First-principles data

CH3C(CH2)NC(CH3)NCCH2/δ-Ni2Si(100) (Ni-terminated, axes b < a < c) / RPBE//rev-vdW-DF2 (remark: the same calculation in rev-vdW-DF2 missed its lab check) / ΔE_ads (negative for stable adsorption): -1.44 eV / formation energy taking CH4(g), NH3(g) and H2(g) as reference states: 10.05 eV
electron-induced heterolytic cleavage GeF2Cl → GeFCl⁺ + F⁻ in the gas phase / ωB97M-V//ωB97X-D3(BJ) (remark: not checked against measurements) / Eth (thermochemical, 0 K): 10.36 eV
dissociative electron attachment to gas-phase C2F3Cl yielding F⁻ and CF2CCl, parent molecule: chlorotrifluoroethylene / CCSD(T)//ωB97X-D3(BJ) (remark: not checked against measurements) / Eth (thermochemical, 0 K): 1.69 eV
electron-induced heterolytic cleavage TeH(SH) → Te(SH)⁺ + H⁻ in the gas phase / CCSD(T)//ωB97X-D3(BJ) (remark: not checked against measurements; a ground state's spin is unsure) / Eth (thermochemical, 0 K): 10.37 eV
bare rutile TiO2(110), reaction Ti* + Htfac(g) → Ti(tfac)* + H* (on O) (tfac = trifluoroacetylacetonate) at a top Ti atom (originally bonded to 5 O), 1.15 nm² cell / rev-vdW-DF2//r2SCAN+rVV10 (remark: not checked against measurements; sensitive to the slab's thickness) / ligand-uptake reaction energy: -1.76 eV
two-atom system of uncharged Cl and Pt in free space, lowest electronic state found, the interaction energy over the bare nuclei's repulsion / scalar-relativistic r2SCAN (remark: not checked against measurements) / screening function at an interatomic distance of 0.3 Å: 0.121 / screening function at an interatomic distance of 0.35 Å: 0.0949 / screening function at an interatomic distance of 0.4 Å: 0.0751 / screening function at an interatomic distance of 0.45 Å: 0.0597 / screening function at an interatomic distance of 0.5 Å: 0.0479 / screening function at an interatomic distance of 0.6 Å: 0.0320
unsaturated Si bond (backing atoms Ge, Ge, O) in the vicinity of the boundary between HfO2/SiO2 and Si0.75Ge0.25(001) constrained to the Si in-plane lattice parameter, 0.4 Å into the Si0.75Ge0.25 from interface 4, the lower (001) face of Si0.75Ge0.25 against SiO2, total charge +1, reaction: Si-H + H in a bond of the channel → bare Si + H2 / HSE06 + transition-state theory with a kT/h prefactor (remark: one path at one site in one model; this method missed its lab check) / log10(k_forward [s⁻¹]), ZPE included, at 125 °C: -1.9 / log10(k_forward [s⁻¹]), ZPE included, at 400 °C: 4.4 / log10 of the ZPE-corrected reverse rate constant in s⁻¹ at 125 °C: 3.0 / log10 of the ZPE-corrected reverse rate constant in s⁻¹ at 400 °C: 7.3
elementary step HCN* → CN* + H* at the Al/Rh-terminated (110) surface of RhAl / r2SCAN+rVV10//rev-vdW-DF2 (remark: the same calculation in rev-vdW-DF2 missed its lab check) / intrinsic activation energy of the surface step, from the adsorbed reactant: 0.89 eV / transition-state energy referenced to the vapour-phase reactant: -0.67 eV
SiCl4(ads) on NbSi2(10-12) with Si termination / detailed balance with unit sticking on optB88-vdW//rev-vdW-DF2 (remark: the same calculation in rev-vdW-DF2 missed its lab check on binding energies) / lg(k_des/s⁻¹) at T = 200 °C: 10.8 / lg(k_des/s⁻¹) at T = 300 °C: 11.6 / lg(k_des/s⁻¹) at T = 400 °C: 12.1
gaseous Nb(NtBu)(NEt2), name: (tert-butylimido)(diethylamido)niobium / binary-encounter-Bethe (BEB) theory on Hartree-Fock orbitals with an ωB97M-V threshold (remark: not checked against measurements; Hartree-Fock's electronic state may differ from DFT's; a ground state's spin is unsure) / total electron-impact ionization cross section at 50 eV: 29.2 Å² / total electron-impact ionization cross section at 70 eV: 30.9 Å² / total electron-impact ionization cross section at 100 eV: 30.0 Å² / total electron-impact ionization cross section at 200 eV: 23.8 Å² / total electron-impact ionization cross section at 500 eV: 13.9 Å² / total electron-impact ionization cross section at 1000 eV: 8.43 Å²
wurtzite AlN [P63mc], Co on Al's site, charge -1, 3 unpaired electrons, no free-carrier scattering, 1e20 defects/cm³, averaged over directions / HSE06 (partly with r2SCAN force constants) + T-matrix and Boltzmann transport (remark: the same calculation in r2SCAN missed its lab check on dopants that give free carriers; the defect's scattering is probably a little low; leaves out scattering by the defect's spin or reorientation) / κ_lat(200 K): 265 W/(m K) / κ_lat(400 K): 129 W/(m K) / κ_lat(600 K): 88.5 W/(m K)
O + SiH3N(CH3)2 → OH + SiH2N(CH3)2 (abstraction, gas phase) / r2SCAN-D4//ωB97X-D3(BJ) / ΔH_rxn at 298 K: -82.2 kJ/mol
SiMe2(NMe2)2 adsorbed on hydroxylated monoclinic HfO2(-111), with 2.3 terminal OH, 2.3 bridging OH and 2.3 H2O per nm², coverage 0.76 per nm², intact / rev-vdW-DF2//r2SCAN+rVV10 (remark: not checked against measurements) / binding energy to the surface (negative if bound): -0.70 eV
rhodium [Fm-3m, #225], N interstitial migration, at the highest saddle for diffusion in three dimensions, N next to 3 Rh / DFT-r2SCAN / d_min(N-Rh): 1.83 angstrom / shortest distance from N to any Rh site of the undistorted host lattice: 1.57 angstrom / site-to-site distance d for the N jump: 1.64 angstrom
calcium- and zirconium-codoped wurtzite AlN, with 16.7% and 16.7% of cation sites occupied, respectively, (0001) film at -1% biaxial strain, one quasi-random Al32Ca8Zr8N48 cell / r2SCAN+rVV10 (remark: not checked against measurements) / lattice parameter a: 3.273 angstrom / c-axis length: 5.200 angstrom
gas-phase dissociation SiMe3(NHMe) → SiMe2(NHMe) + CH3 / PBE0-D3(BJ)//ωB97X-D3(BJ) (remark: not checked against measurements) / 0 K bond dissociation energy: 3.72 eV